Calculated properties

MnLi2GeSe4 [Pmn21, no. 31]; r2SCAN; centre of gravity of the occupied Se 4p states with respect to the top of the valence band: -1.96 eV
Ni7As [Fm-3m, no. 225]; r2SCAN; Ni–As nearest-neighbor distance: 2.49 Å; dNN(Ni–Ni): 2.49 Å
C10H6N2O4 [P-1]; r2SCAN+rVV10; bulk-to-shear modulus ratio: 2.37; longitudinal speed of sound: 3.46 km/s; S-wave velocity VS: 1.80 km/s; average sound speed v_avg: 2.01 km/s; Debye temperature θD: 280 K; minimal lattice thermal conductivity (k_min): 0.86 W/mK
KRbSiOSeS [P-1, no. 2]; r2SCAN+rVV10; average QTAIM atomic volume of Rb: 28.9 Å^3; average QTAIM atomic volume of K: 22.0 Å^3; average QTAIM atomic volume of Si: 5.0 Å^3; average QTAIM atomic volume of O: 17.1 Å^3; average QTAIM atomic volume of Se: 45.3 Å^3; average QTAIM atomic volume of S: 38.7 Å^3
AlGaCuIr [Cmme, no. 67]; r2SCAN; ΔEf: -0.56 eV per atom
Sc8Ni2BaO15 [Cmc21, no. 36]; r2SCAN+U; ⟨q_Bader⟩(Ba): 1.64 e; ⟨q_Bader⟩(Ni): 1.26 e; ⟨q_Bader⟩(Sc): 2.07 e; ⟨q_Bader⟩(O): -1.38 e
RbK2CmV2O8 [P-3m1, no. 164]; r2SCAN shifted to the HSE06 gap; n⊥c (λ = 589 nm): 1.86; index of refraction along c at a wavelength of 589 nm: 1.91
LaSeF [P63/mmc, no. 194]; r2SCAN; K0: 85 GPa
Sn6Zn3Ca2 [Cmcm, no. 63]; r2SCAN; density of states at the Fermi level: 0.23 per eV per atom
Fe2LiNaSi4O12 [C2, no. 5]; r2SCAN+U; electron density-of-states effective mass: 22 m₀; conduction band effective density of states Nc at 300 K: 2.6e+21 cm^-3; gap to the next-higher conduction band in the same spin channel: 0.00 eV; effective mass (holes): 3.6 m₀; m*_DOS,h: 4.3 m₀; effective density of states at the valence band edge at 300 K: 2.3e+20 cm^-3
Ag3GeF8 [C222, no. 21]; r2SCAN (remark: elastically unstable); ρ: 4.52 g/cc
Fe2Ba2NaN3 [C2/c, no. 15]; r2SCAN; VB1–VB2 splitting in the spin channel of the VBM: 0.74 eV